Calculated properties

BaBi2Al4O12 in I4/m / DFT (r2SCAN) / hydrostatic pressure coefficient of the energy gap 34.0 meV/GPa / calculated band-gap deformation potential dE_g/d ln V -4.86 eV / calculated derivative of the smallest direct gap with respect to ln V -4.86 eV / bulk modulus B 143 GPa
Ag3Zn2F7 in I4/mmm / DFT (r2SCAN) / hydrostatic pressure coefficient of the energy gap -2.0 meV/GPa / calculated band-gap deformation potential dE_g/d ln V 0.17 eV / calculated derivative of the smallest direct gap with respect to ln V -0.26 eV / bulk modulus B 86.3 GPa
AlCr2VO6 in R3 / r2SCAN+U / hydrostatic pressure coefficient of the energy gap -4.1 meV/GPa / calculated band-gap deformation potential dE_g/d ln V 0.97 eV / calculated derivative of the smallest direct gap with respect to ln V 0.87 eV / logarithmic derivative of the magnetic moment with respect to volume 0.26 / bulk modulus B 236 GPa
KCuC2 in P42/mmc / DFT (r2SCAN) / hydrostatic pressure coefficient of the energy gap -119 meV/GPa / calculated band-gap deformation potential dE_g/d ln V 1.90 eV / calculated derivative of the smallest direct gap with respect to ln V 1.90 eV / bulk modulus B 15.9 GPa